compound  symmetry  method  remark  bulk-to-shear modulus ratio  longitudinal elastic wave velocity (v_l) [km s⁻¹]  shear-wave speed c_s [km s⁻¹]  mean sound velocity v_m [km s⁻¹]  Debye temperature θ_D [K]  minimum phonon thermal conductivity [W m⁻¹ K⁻¹]
orthorhombic Fe-Rh-Al compound Fe4RhAl5  Pmmm, No. 47  r²SCAN  metallic, and in good metals electrons carry most of the heat  1.64  6.58  3.82  4.24  541  1.5
BaLaAg2  P4/mmm  r²SCAN  metallic, and in good metals electrons carry most of the heat  2.59  2.86  1.44  1.62  154  0.32
orthorhombic Sr-Mg-Pd-Zn compound Sr2MgPd2Zn  Ibam, No. 72  r²SCAN  metallic, and in good metals electrons carry most of the heat  2.17  3.49  1.86  2.08  213  0.48
Rh3PtSn4  Pm  r²SCAN  metallic, and in good metals electrons carry most of the heat  2.62  4.23  2.13  2.39  266  0.66
rhombohedral Sc-Rh-Pd compound Sc4Rh3Pd  R-3m, No. 166  r²SCAN  metallic, and in good metals electrons carry most of the heat  5.01  4.96  1.97  2.23  259  0.75
monoclinic C7H5KOS  C2/c, No. 15  r2SCAN+rVV10  -  2.36  3.77  1.96  2.20  286  0.82
orthorhombic iron fluoride FeF4  P212121, No. 19  r2SCAN+U  -  1.45  4.02  2.41  2.67  344  0.92
hexagonal Sr-Pd-In compound SrPd3In2  P6/mmm, No. 191  r²SCAN  metallic, and in good metals electrons carry most of the heat  2.07  4.29  2.33  2.60  280  0.65
Sm2Cu(SO4)2(TeO3)2  P-1  r²SCAN  -  1.69  4.37  2.51  2.79  346  0.91
CaAg6Al6  Immm  r²SCAN  metallic, and in good metals electrons carry most of the heat  2.23  4.82  2.55  2.85  327  0.82
tetragonal Fe-Co-Ga compound FeCo4Ga5  P4/mmm, No. 123  r²SCAN  metallic, and in good metals electrons carry most of the heat  1.88  5.57  3.11  3.46  451  1.3
Ag4Au4Sn  I4/mmm  r²SCAN  metallic, and in good metals electrons carry most of the heat  5.10  3.26  1.29  1.46  166  0.47
orthorhombic Ba-Au-Al compound Ba4Au3Al  Pmm2, No. 25  r²SCAN  metallic, and in good metals electrons carry most of the heat  2.54  2.48  1.26  1.41  129  0.26
orthorhombic Hf-Zr-Zn compound HfZrZn4  Immm, No. 71  r²SCAN  metallic, and in good metals electrons carry most of the heat  1.52  5.04  2.98  3.30  385  0.94
monoclinic C6H7IO3  P21, No. 4  r2SCAN+rVV10  -  2.10  3.25  1.75  1.96  266  0.78
tetragonal Y-Zn compound Y2Zn  I4/mmm, No. 139  r²SCAN  metallic, and in good metals electrons carry most of the heat  1.50  4.43  2.63  2.91  291  0.61
orthorhombic barium beryllium phosphide Ba2BeP2  Ibam, No. 72  r2SCAN+rVV10  -  1.89  4.18  2.33  2.59  259  0.55
monoclinic niobium vanadium oxide NbVO4  P21/c, No. 14  r2SCAN+U  -  2.15  8.27  4.43  4.95  660  1.9
tetragonal V-Fe-Ru compound V4Fe3Ru  P4/mmm, No. 123  r²SCAN  metallic, and in good metals electrons carry most of the heat  1.87  5.92  3.31  3.68  470  1.3
tetragonal calcium indium germanide Ca2InGe2  P4/mbm, No. 127  r²SCAN  metallic, and in good metals electrons carry most of the heat  1.39  4.64  2.81  3.10  320  0.69
Ba2ScAlTe5  Cmc21  r2SCAN+rVV10  -  1.92  3.27  1.82  2.02  185  0.36
monoclinic Y6C3SeS2  C2/m, No. 12  r²SCAN  -  1.39  6.45  3.91  4.32  479  1.1
triclinic C16H11AgF2N3O2P  P-1, No. 2  r2SCAN+rVV10  -  2.35  4.23  2.20  2.47  330  0.97
tetragonal Ca-Rh-Ga compound CaRhGa6  P4/mmm, No. 123  r²SCAN  metallic, and in good metals electrons carry most of the heat  2.61  4.40  2.21  2.48  279  0.70
tetragonal Y-In-Al compound Y4InAl3  P4/mmm, No. 123  r²SCAN  metallic, and in good metals electrons carry most of the heat  1.86  4.85  2.71  3.02  311  0.68
tetragonal Cs2PtBrCl5  I4mm, No. 107  r2SCAN+rVV10  -  1.75  2.50  1.43  1.58  152  0.31
cubic Dy-Cu-In compound DyCu4In  F-43m, No. 216  r²SCAN  metallic, and in good metals electrons carry most of the heat  2.00  4.52  2.48  2.76  331  0.85
monoclinic C15H23NO  C2, No. 5  r2SCAN+rVV10  -  1.85  3.89  2.18  2.42  356  1.1
hexagonal Ca-La-Zn compound CaLa2Zn6  P6/mmm, No. 191  r²SCAN  metallic, and in good metals electrons carry most of the heat  2.22  3.83  2.03  2.27  240  0.55
monoclinic KNdP4O12  P21, No. 4  r²SCAN  -  1.33  5.39  3.31  3.65  453  1.2
tetragonal Cu-Ag-Au compound CuAg4Au5  P4/mmm, No. 123  r²SCAN  metallic, and in good metals electrons carry most of the heat  4.57  3.42  1.41  1.59  185  0.53
orthorhombic barium calcium molybdenum nitride Ba3Ca3Mo2N8  P212121, No. 19  r²SCAN  -  2.12  4.81  2.59  2.89  327  0.80